{"formula": "ordered Ta0.25Nb0.75", "sg": "Fm-3m, No. 225", "case": "neutral H in an interstitial position (H_i), 32-atom cell, Ta-rich growth conditions", "xc": "r2SCAN meta-GGA", "remark": "doubtful: it includes the strain energy of another functional's geometry", "defect formation energy [eV]": -0.45}
{"formula": "Mn3SeTe2", "sg": "P-3m1", "case": "neutral Te-on-Se antisite, 24-atom cell, from the pure elements", "xc": "GGA-PBEsol", "defect formation energy [eV]": 0.72}
{"formula": "In4Ga2P3As3", "sg": "Cm", "case": "neutral P vacancy (site 3 of 3), 36-atom cell, from the pure elements", "xc": "r2SCAN meta-GGA", "remark": "doubtful", "defect formation energy [eV]": 2.74}
{"formula": "ZrNbCN", "sg": "R3m", "case": "neutral Zr-on-Nb antisite, 28-atom cell, from the pure elements", "xc": "r2SCAN meta-GGA", "defect formation energy [eV]": -1.11}
{"formula": "LiLa4AuO8", "sg": "Cmmm, No. 65", "case": "neutral H in an interstitial position (H_i), 28-atom simulation cell, with respect to the elemental phases", "xc": "MACE-MPA-0 (machine-learned potential)", "defect formation energy [eV]": -0.05}
{"formula": "Ni2Cu", "sg": "P-3m1, No. 164", "case": "neutral Ni antisite on the Cu site (Ni_Cu), 27-atom cell, Ni-rich growth conditions", "xc": "GGA-PBE", "defect formation energy [eV]": 0.09}
{"formula": "ordered Zr0.25Ti0.75O2", "sg": "Pm, No. 6", "case": "neutral vacancy on the O sublattice (V_O) (site 8 of 8), 24-atom simulation cell, with respect to the elemental phases", "xc": "MACE-MPA-0+D3(BJ) (machine-learned potential)", "defect formation energy [eV]": 5.29}
{"formula": "corundum-type indium sesquioxide", "case": "neutral vacancy on the In sublattice (V_In), 30-atom cell, O-rich growth conditions", "xc": "PBEsol+D3", "remark": "doubtful: it includes the strain energy of another functional's geometry", "defect formation energy [eV]": 4.84}
{"formula": "β-TiCl3", "sg": "P63/mcm", "case": "neutral C interstitial, 24-atom cell, Ti-rich", "xc": "GGA-PBEsol", "remark": "doubtful: it includes the strain energy of another functional's geometry", "defect formation energy [eV]": 3.60}
{"formula": "RbWN2F", "sg": "P4/mmm", "case": "neutral Rb vacancy, 30-atom cell, from the pure elements", "xc": "LAK", "remark": "doubtful: it includes the strain energy of another functional's geometry", "defect formation energy [eV]": 2.40}
{"formula": "antimony tritelluride", "case": "neutral vacancy on the Te sublattice (V_Te) (3-fold site) in a sheet, 45-atom supercell at -2% equibiaxial in-plane strain, antimony-rich environment", "xc": "PW91", "remark": "doubtful: it includes the strain energy of another functional's geometry", "defect formation energy [eV]": 1.07}
{"formula": "ordered In0.875Al0.125As0.75Sb0.25", "sg": "Pm, No. 6", "case": "neutral vacancy on the In sublattice (V_In) (site 1 of 7), 32-atom simulation cell, with respect to the elemental phases", "xc": "GGA-PBEsol", "defect formation energy [eV]": 2.92}
{"formula": "Ga5InN6", "sg": "P3m1, No. 156", "case": "neutral vacancy on the N sublattice (V_N) (site 5 of 6), 48-atom simulation cell, with respect to the elemental phases", "xc": "GGA-PBE", "defect formation energy [eV]": 2.99}
{"formula": "calcium disilicide", "sg": "P4_332, No. 212", "case": "neutral vacancy on the Si sublattice (V_Si), 24-atom cell, Si-rich growth conditions", "xc": "DFT-LDA", "remark": "doubtful: it includes the strain energy of another functional's geometry", "defect formation energy [eV]": 1.25}
{"formula": "NbCo2SbS2", "sg": "Pmn2_1, No. 31", "case": "neutral vacancy on the S sublattice (V_S) (next to 3 Co and 1 Nb), 24-atom simulation cell, with respect to the elemental phases", "xc": "GGA-PBEsol", "defect formation energy [eV]": 2.74}
{"formula": "β-Si3N4", "sg": "P63/m", "case": "neutral Si vacancy, 28-atom cell, Si-rich", "xc": "r2SCAN meta-GGA", "remark": "doubtful: it includes the strain energy of another functional's geometry", "defect formation energy [eV]": 12.18}
{"formula": "sudovikovite (platinum(IV) selenide)", "case": "neutral interstitial Se (Se_i), Se-rich chemical potentials, 27 atoms per supercell, biaxial ε∥ = +2.4% in (0001)", "xc": "PET-OMAD-S (machine-learned potential)", "remark": "doubtful: it includes the strain energy of another functional's geometry", "defect formation energy [eV]": 2.26}
{"formula": "NbMoN2", "sg": "P-6m2, No. 187", "case": "neutral vacancy on the N sublattice (V_N), 36-atom simulation cell, with respect to the elemental phases", "xc": "SevenNet-0 (machine-learned potential)", "defect formation energy [eV]": 0.52}
{"formula": "Sc3GaN4", "sg": "P4/mmm", "case": "neutral N vacancy (next to 4 Ga and 2 Sc), 32-atom cell, from the pure elements", "xc": "r2SCAN meta-GGA", "defect formation energy [eV]": 2.26}
{"formula": "wurtzite mercuric sulfide", "sg": "P6_3mc, No. 186", "case": "neutral Ar in an interstitial position (Ar_i), 36-atom cell, S-rich growth conditions", "xc": "WC", "remark": "doubtful: it includes the strain energy of another functional's geometry", "defect formation energy [eV]": 2.22}
{"formula": "HfGeZrTiO8", "sg": "C2", "case": "neutral O vacancy (next to 1 Ti), 24-atom cell, from the pure elements", "xc": "WC", "remark": "doubtful: it includes the strain energy of another functional's geometry", "defect formation energy [eV]": 6.03}
{"formula": "rock-salt caesium chloride", "case": "neutral vacancy on the Cl sublattice (V_Cl), 32-atom cell, Cs-rich growth conditions", "xc": "MACE-MPA-0 (machine-learned potential)", "defect formation energy [eV]": -0.16}
{"formula": "GaAlO3", "sg": "R32, No. 155", "case": "neutral vacancy on the Al sublattice (V_Al), 40-atom simulation cell, with respect to the elemental phases", "xc": "r2SCAN meta-GGA", "defect formation energy [eV]": 12.91}
{"formula": "LiCu3", "sg": "Fmmm, No. 69", "case": "neutral vacancy on the Cu sublattice (V_Cu) (site 1 of 2), Cu-rich chemical potentials, 32 atoms per supercell, biaxial ε∥ = -0.5% in (110)", "xc": "PET-MAD-S 1.6 (machine-learned potential)", "defect formation energy [eV]": 1.16}
{"formula": "PdNiGeSi", "sg": "Pm, No. 6", "case": "neutral vacancy on the Ni sublattice (V_Ni) (site 2 of 2), 32-atom simulation cell, with respect to the elemental phases", "xc": "GGA-PBEsol", "defect formation energy [eV]": 1.46}
{"formula": "VTaNbC3", "sg": "P3m1, No. 156", "case": "neutral interstitial C (C_i), 24-atom simulation cell, with respect to the elemental phases", "xc": "DFT-LDA", "remark": "doubtful: it includes the strain energy of another functional's geometry", "defect formation energy [eV]": 2.85}
{"formula": "ordered Sn1.5GeSi0.5N4", "sg": "C2/m, No. 12", "case": "neutral Si antisite on the Sn site (Si_Sn) (6-fold site), 28-atom simulation cell, with respect to the elemental phases", "xc": "GGA-PBEsol", "remark": "doubtful", "defect formation energy [eV]": -2.80}
{"formula": "Ge2N2O", "sg": "Cmc2_1, No. 36", "case": "neutral vacancy on the O sublattice (V_O), 30-atom simulation cell, with respect to the elemental phases", "xc": "GGA-PBE", "remark": "doubtful: it includes the strain energy of another functional's geometry", "defect formation energy [eV]": 2.80}
{"formula": "Ti2AlN", "sg": "P6_3/mmc, No. 194", "case": "neutral vacancy on the Ti sublattice (V_Ti), 32-atom simulation cell, with respect to the elemental phases", "xc": "r2SCAN meta-GGA", "defect formation energy [eV]": 3.65}
{"formula": "Si3GeSn2", "sg": "P3m1", "case": "neutral Ge-on-Si antisite (next to 3 Si and 1 Sn), 24-atom cell, from the pure elements", "xc": "GGA-PBEsol", "defect formation energy [eV]": -0.13}
{"formula": "MgNi4O5", "sg": "R-3m, No. 166", "case": "neutral vacancy on the O sublattice (V_O) (site 2 of 3), 40-atom simulation cell, with respect to the elemental phases", "xc": "GGA-PBEsol", "defect formation energy [eV]": 1.90}
{"formula": "MgTaNbO6", "sg": "P4_2nm, No. 102", "case": "neutral vacancy on the O sublattice (V_O) (site 2 of 3), 36-atom simulation cell, with respect to the elemental phases", "xc": "r2SCAN meta-GGA", "defect formation energy [eV]": 6.64}